Computed values

Q: What does rev-vdW-DF2//r²SCAN+rVV10 give for the reaction O-H* + MoO2Cl2 → O-MoO2Cl* + HCl at a full inhibitor layer of butanoic acid (bound by nPrCOOH + OH* → C4H7O2* + H2O; 3.4 per nm²) on amorphous SiO2 with 4.1 OH per nm² (1.45 nm² cell) (remark: not checked against measurements; an unconfirmed saddle; one patch of a glass that a learned potential made; the slab has a lower form)?
A: The transition-state energy relative to the separated reactants is 1.01 eV and the activation barrier from the adsorbed state is 1.64 eV.

Q: What does rev-vdW-DF2//r²SCAN+rVV10 give for the reaction N-H* + Ru(tmm)(CO)3 → N-Ru(CO)3(tmm·H)* (Ru(tmm)(CO)3 = tricarbonyl(trimethylenemethane)ruthenium) at a full inhibitor layer of acetylacetone (enol) (bound by Hacac + NH2* → C5H7O2* + NH3; 3.4 per nm²) on amorphous Si₃N₄ with surface densities of 4.3 NH₂ and 4.3 NH per nm² (A = 1.16 nm² per cell) (remark: not checked against measurements; from a constrained structure, not a true saddle; its edge-sharing tetrahedra may be unusually reactive; one patch of a glass that a learned potential made; the slab has a lower form)?
A: The transition-state energy relative to the separated reactants is 3.61 eV, the activation barrier from the adsorbed state is 4.03 eV and the change in transition-state energy due to the inhibitor (inhibited − uninhibited, most favorable site on each) is 3.22 eV.

Task: estimate the rev-vdW-DF2//r²SCAN+rVV10 result for the reaction Ru(dmpd)2 → C14H21Ru* + H* (by C-H scission; Ru(dmpd)2 = bis(2,4-dimethylpentadienyl)ruthenium) at a full inhibitor layer of bis(dimethylamino)dimethylsilane (bound by SiMe2(NMe2)2 → SiC6H17N2* + ½ H2; 1.9 per nm²), less one molecule per cell, on clean (0001) surface of ruthenium (A = 1.57 nm² per cell) (remark: not checked against measurements; a higher saddle may lie on the way; a spectator ligand has slipped on or left its metal; an unconfirmed saddle; the inhibitors move aside, over an unknown barrier).
Answer: transition-state energy relative to the separated reactants -0.50 eV and change in transition-state energy due to the inhibitor (inhibited − uninhibited, most favorable site on each) 2.45 eV

Q: What does optB88-vdW//r²SCAN+rVV10 give for the reaction O-H* + Hf(NMe2)4 → O-Hf(NMe2)3* + HNMe2 (Hf(NMe2)4 = tetrakis(dimethylamido)hafnium) at a full inhibitor layer of ethanol (bound by EtOH + OH* → C2H5O* + H2O; 5.4 per nm²), less one molecule per cell, on non-crystalline Al₂O₃ with 7.2 surface OH groups per square nanometer (A = 1.11 nm² per cell) (remark: not checked against measurements; from a constrained structure, not a true saddle; one patch of a glass that a learned potential made; the slab has a lower form)?
A: The transition-state energy relative to the separated reactants is 0.24 eV and the activation barrier from the adsorbed state is 1.44 eV.

Task: estimate the optB88-vdW//r²SCAN+rVV10 result for the reaction MoF6 → MoF5* + F* at a full inhibitor layer of butanethiol (bound by BuSH → C4H9* + S* + ½ H2; 2.7 per nm²), less one molecule per cell, on clean (110) surface of tungsten (A = 1.48 nm² per cell) (remark: not checked against measurements; from a constrained structure, not a true saddle).
Answer: transition-state energy relative to the separated reactants -3.20 eV and change in transition-state energy due to the inhibitor (inhibited − uninhibited, most favorable site on each) -0.49 eV